Calculated properties

## N₂O* dissociation to NO* + N* on CH₂CHCHCH₂/Ru(0001) with 2.0 CH₂CHCHCH₂ species/nm², 1.02 nm² cell
harmonic transition-state theory on r2SCAN+rVV10//rev-vdW-DF2 results
remark: the same calculation in rev-vdW-DF2 missed its lab check on clean surfaces' barriers
log10(k_f/s⁻¹) at 200 °C: 11.4
log10(k_f/s⁻¹) at 300 °C: 11.7
log10(k_f/s⁻¹) at 400 °C: 11.9
log10(k_rev/s⁻¹) at 300 °C, per site at unit coverages: -6.7
log10 of the unblocked reaction probability per gas-surface encounter at 300 °C (no blocking by the layer): 0.0

## reaction Ni(EtCp)* + H* → Ni* + EtCpH* on Al-terminated Ni2Al3(10-11), EtCpH: 1-ethylcyclopentadiene
harmonic transition-state theory on rev-vdW-DF2 results
remark: this method missed its lab check on barriers; the surface itself rearranges; the saddle is only one stage's, and another may be higher; DFT didn't follow the whole path
log10 k_fwd (s⁻¹ per site, unit coverages) at 200 °C: -16.9
log10 k_fwd (s⁻¹ per site, unit coverages) at 300 °C: -11.9
log10 k_fwd (s⁻¹ per site, unit coverages) at 400 °C: -8.3

## scission of SiH₃CH₃* into CH₃* and SiH₃* on Si-terminated MoSi₂ (112) in its tetragonal form, precovered with 1.8 C₆H₆ per nm², 1.65 nm² cell
harmonic transition-state theory on rev-vdW-DF2 results
remark: this method missed its lab check on clean surfaces' barriers
log10(k_f/s⁻¹) at 200 °C: -6.2
log10(k_f/s⁻¹) at 300 °C: -3.3
log10(k_f/s⁻¹) at 400 °C: -1.2
log10 of the unblocked reaction probability per gas-surface encounter at 300 °C (no blocking by the layer): -14.6

## the reaction Si3H8* → SiH3SiH2SiH2* + H* on Si-terminated Mo3Si(110) precovered with 3.0 CO per nm², 1.35 nm² cell
harmonic transition-state theory on r2SCAN+rVV10//rev-vdW-DF2 results
remark: the same calculation in rev-vdW-DF2 missed its lab check on clean surfaces' barriers; it may split as it lands
log10(k_f/s⁻¹) at 200 °C: 11.0
log10(k_f/s⁻¹) at 300 °C: 11.5
log10(k_f/s⁻¹) at 400 °C: 11.8

## the reaction Ni(CO)4* → Ni(CO)3* + CO* on Al/Ni-terminated NiAl(110) precovered with 4.3 CO per nm², 0.94 nm² cell
harmonic transition-state theory on rev-vdW-DF2 results
remark: this method missed its lab check on clean surfaces' barriers; an adsorbed state may be short-lived; it may split as it lands; may be too fast, as any rise to the separated fragments isn't counted
log10(k_f/s⁻¹) at 200 °C: 12.3
log10(k_f/s⁻¹) at 300 °C: 12.3

## reaction cyclo[CCCHCHCH]* → CCHCHCHC* on Al/Cu-terminated θ-CuAl2(101)
harmonic transition-state theory on optB88-vdW//rev-vdW-DF2 results
remark: the same calculation in rev-vdW-DF2 missed its lab check on barriers
log10(k_f/s⁻¹) at 200 °C: -2.4
log10(k_f/s⁻¹) at 300 °C: 0.4
log10(k_f/s⁻¹) at 400 °C: 2.4
log10(k_rev/s⁻¹) at 300 °C: 6.4

## CH₃CH(CH₃)OH* dissociation to CH₃C(CH₃)OH* + H* on PF₃/Ir(111) with 2.9 PF₃ species/nm², 1.03 nm² cell
harmonic transition-state theory on RPBE//rev-vdW-DF2 results
remark: may be too fast, as any rise to the separated fragments isn't counted
log10(k_f/s⁻¹) at 200 °C: 5.3
log10(k_f/s⁻¹) at 300 °C: 6.8
log10(k_f/s⁻¹) at 400 °C: 7.8

## reaction Rh(acac)(cod)* → Rh(acac)* + cod* on Rh(111) precovered with 0.6 acac per nm², 1.57 nm² cell, acac: acetylacetonate, cod: 1,5-cyclooctadiene
harmonic transition-state theory on optB88-vdW//rev-vdW-DF2 results
remark: the same calculation in rev-vdW-DF2 missed its lab check on clean surfaces' barriers; DFT didn't follow the whole path; may be too fast, as any rise to the separated fragments isn't counted
log10(k_f/s⁻¹) at 200 °C: -3.1
log10(k_f/s⁻¹) at 300 °C: 0.1
log10(k_f/s⁻¹) at 400 °C: 2.3
log10 of the unblocked reaction probability per gas-surface encounter at 300 °C (no blocking by the layer): 0.0

## reaction AlCpI2* → AlI2* + (Cp)* on Al-terminated D023-ZrAl3(110)
harmonic transition-state theory on rev-vdW-DF2 results
remark: this method missed its lab check on barriers
log10(k_f/s⁻¹) at 200 °C: 8.5
log10(k_f/s⁻¹) at 300 °C: 9.2
log10(k_f/s⁻¹) at 400 °C: 9.7
log10(k_rev/s⁻¹) at 300 °C, per site at unit coverages: 7.8
log10 of the reactive sticking probability at 300 °C: 0.0

## Pt(111): cyclo[CCCH₂CHCCHCH₂CH]* → cyclo[CCCHCH₂CHCCHCH]* + H*
harmonic transition-state theory on r2SCAN+rVV10//rev-vdW-DF2 results
remark: the same calculation in rev-vdW-DF2 missed its lab check on barriers
log10(k_f/s⁻¹) at 200 °C: 3.2
log10(k_f/s⁻¹) at 300 °C: 5.0
log10(k_f/s⁻¹) at 400 °C: 6.3
log10(k_rev/s⁻¹) at 300 °C, per site at unit coverages: 3.3

## reaction Mo(CH2CHCH2)Cp(CO)2* + O* → Mo(cyclo[CCHCHCHCH])(CH2CHCH2)(CO)2* + OH* on Mo(110) precovered with 9.1 O per nm², 1.75 nm² cell
harmonic transition-state theory on rev-vdW-DF2 results
remark: this method missed its lab check on clean surfaces' barriers; may be too fast, as any rise to the separated fragments isn't counted
log10 k_fwd (s⁻¹ per site, unit coverages) at 200 °C: -6.6
log10 k_fwd (s⁻¹ per site, unit coverages) at 300 °C: -3.4
log10 k_fwd (s⁻¹ per site, unit coverages) at 400 °C: -1.1

## SiH₃I* → SiH₂I* + H* on the Sc/Si-terminated ScSi(010) surface (lattice constants c < a < b)
harmonic transition-state theory on optB88-vdW//rev-vdW-DF2 results
remark: the same calculation in rev-vdW-DF2 missed its lab check on barriers; a pose with a barely broken bond is lower; the path may rise further; the barrier may be far too high, as the path may not begin at the reactant's lowest pose; it probably has a faster way to split; only an estimate, as no saddle converged
log10(k_f/s⁻¹) at 200 °C: 0.4
log10(k_f/s⁻¹) at 300 °C: 2.6
log10(k_f/s⁻¹) at 400 °C: 4.2